First-principles data

[GGA-PBEsol] RuWO5 (ruthenium tungsten oxide) in Amm2: N(E) within ~0.2 eV of EF = 0.246 states/eV per atom
[HSE] La2ZnVO6 (lanthanum zinc vanadium oxide) in P4/mmm: highest spin moment of any atom = 0.940 μ_B
[SevenNet-0 (machine-learned potential)] ordered AlIn0.5Ga0.5O3 in R3, -2% (0001) biaxial strain: E_strain = 10.99 meV atom⁻¹, avg. in-plane stress (+ = tension) = -8.997 GPa
[GGA-PBE] CrWN2 in P-6m2, -1.5% biaxial strain in the (0001) plane: net magnetization = 0.00 μ_B/atom
[SevenNet-0 (machine-learned potential)] BaSrHfZrO6 in P4/nmm: volume per atom = 14.8 A^3/atom
[r2SCAN+rVV10] intermetallic Nb2Co2CuAg in Pmma, [100]–[010] shear strain: +3%: net magnetization = 0.67 μ_B/atom
[PET-OMat-S (machine-learned potential)] Cu2O in Pn-3m, +1.5% biaxial strain in the (001) plane, other dimensions held: lowest zone-center optical phonon frequency (negative if imaginary) = 51.19 1/cm
[r²SCAN] AgCrMn3O8 in C2/m: directional harmonic mean hole mass ⟨1/mh*⟩⁻¹ = 2.704 m_0, highest spin moment of any atom = 2.863 μ_B